Calculated properties

* β-phase Ga₂O₃ (C2/m) doped on Ga sites to Ce/(Ce + Ga) = 2.5 at.% (9.5×10²⁰ Ce atoms/cm³), periodic array of neutral dopants, site beside 6 O, at the undoped r2SCAN lattice, no spin-orbit coupling: LAK on r2SCAN geometries (remark: not checked against measurements; dopant states pin the Fermi level, so the carrier count is an estimate) mean energy of the lowest majority-spin Ce f level in the conduction band (above the valence band edge) 3.81 eV, bottom of the lowest majority-spin Ce f level in the conduction band (above the valence band edge) 3.80 eV, top of the lowest majority-spin Ce f level in the conduction band (above the valence band edge) 3.81 eV, filling of the lowest majority-spin Ce f level in the conduction band 87 %, share on Ce of the lowest majority-spin Ce f level in the conduction band 98 %
* heavily cerium-doped β-Ga₂O₃ (C2/m) with dopants occupying 4.17% of the gallium sites (1.6×10²¹ atoms/cm³), periodic array of neutral dopants, site beside 6 O, at the undoped r2SCAN lattice, site symmetry m, no spin-orbit coupling: LAK on r2SCAN geometries (remark: not checked against measurements; dopant states pin the Fermi level, so the carrier count is an estimate) mean energy of the lowest majority-spin Ce f level in the conduction band (above the valence band edge) 3.76 eV, bottom of the lowest majority-spin Ce f level in the conduction band (above the valence band edge) 3.75 eV, top of the lowest majority-spin Ce f level in the conduction band (above the valence band edge) 3.81 eV, filling of the lowest majority-spin Ce f level in the conduction band 83 %, share on Ce of the lowest majority-spin Ce f level in the conduction band 97 %